Computed values

crystal	system	method	remark	ΔE$_{B}$(Ru 3d5/2) relative to the substrate line [eV]	initial-state component of the Ru 3d5/2 binding energy shift with respect to the substrate line [eV]	Ru 3d5/2 core-level shift from the substrate line (final-state part only) [eV]
bare RuAl(110)	surface Ru atom (bonded to 6 Al and 4 Ru, and to Si and Cl of the adsorbate; 0.2 Å above the adsorbate-free surface's top heavy atom; one of 2 alike) beside reacted Si2Cl6 (split into Cl3Si2 (on Ru) and 3 × Cl (on Al and Ru)), coverage 1.00 per nm²	r²SCAN ΔSCF on r²SCAN+rVV10 geometries	its lab check passed, but had no case like this; other products may be lower	0.38	0.37	0.01